r2SCAN+rVV10 gives Co1 Cs1 Se3 Y1 (space group No. 63) a max. atomic moment of 2.30 Bohr magnetons, a μ_0M_s of 0.00 T and an energy of the lowest non-ferromagnetic order relative to the ferromagnetic state of -51 meV per magnetic atom. r2SCAN+U predicts that K3Mn2O8 (space group R-3m) (remark: the magnetic order is undecided) has a max. atomic moment of 0.49 Bohr magnetons, a μ_0M_s of 0.06 T, an absolute spin polarisation at the Fermi level of 100 % and an energy of the lowest non-ferromagnetic order relative to the ferromagnetic state of 1 meV per magnetic atom.